At the r2SCAN+rVV10 level, CsKPaCl6 (space group P-31c) shows a computed minimum direct band gap of 1.33 eV and a computed E_gap with SO coupling of 1.07 eV. At the r2SCAN level, FeCo2Ni (space group Cmme) shows a spontaneous magnetization of 1.91 T and a spin polarisation at the Fermi level of -52 %. According to r2SCAN, CaRh6In5 (space group Cmmm) has an ε′(633 nm) of 1.4 and an imaginary part of the dielectric constant at a wavelength of 633 nm of 19. According to r2SCAN+U, In3UI2Cl6 (space group C2/m) has a computed minimum direct band gap of 0.26 eV and a computed E_gap with SO coupling of 0.12 eV. At the r2SCAN level, Pd5Ag2Au2 (space group P-1) shows a density of electronic states at εF of 0.68 per eV per atom. At the r2SCAN level, La2RuRh3Sb4 (space group P-4m2) shows a L* of 74, a CIE 1976 a* coordinate of 1, a CIELAB b* of 8 and a metric chroma C*ab of 8. At the r2SCAN+rVV10 level, C16H12CuN8 (space group C2/c) shows a convex hull distance ΔE_hull of 270 meV/atom, an E_coh per atom of 5.14 eV/atom and a ρ of 1.58 g/cm^3. At the r2SCAN level, WCoPt2 (space group I4/mmm) shows an EFG Vzz (W) of 4.24 ×10²¹ V/m², a tungsten electric field gradient (EFG) asymmetry parameter of 0.24, an EFG Vzz (Co) of -4.01 ×10²¹ V/m², a cobalt electric field gradient (EFG) asymmetry parameter of 0.32, a modulus of the cobalt nuclear quadrupole coupling e²Qq/h of 40.7 MHz and a highest Co NQR frequency of 8.63 MHz. At the r2SCAN+rVV10 shifted to the HSE06 gap level, Cs3PmDy2Te6 (space group C2/m) (remark: 4f levels left out) shows a computed E_onset − Eg of 0.86 eV, a direct-transition absorption onset at α = 10 × 10⁴ cm⁻¹ of 2.83 eV, a direct contribution to the absorption coefficient at 589 nm of 0.00 per μm and a η_max of an ideal 0.5 μm thick solar cell (direct transitions only) of 5.4 %. At the r2SCAN+U level, LiFeP2O7 (space group C2) shows an effective electron mass in the b direction of 34 m_e and an electron effective mass along the a axis of 39 m_e. According to r2SCAN, Zr3Co2NiAl3 (space group P-62m) has an EFG Vzz (Zr) of 4.92 ×10²¹ V/m², a zirconium electric field gradient (EFG) asymmetry parameter of 0.64, a modulus of the zirconium nuclear quadrupole coupling e²Qq/h of 20.9 MHz, a highest Zr NQR frequency of 5.87 MHz, an EFG Vzz (Co) of 10.3 ×10²¹ V/m² and a cobalt electric field gradient (EFG) asymmetry parameter of 0.00. At the r2SCAN level, SrPdAuSn2 (space group P4/nmm) shows an optical absorption per unit volume of a small spherical particle in water between 400 and 700 nm of 31 μm²/μm³ and an optical absorption per unit volume of a small spherical particle in water between 700 and 1350 nm of 5.2 μm²/μm³.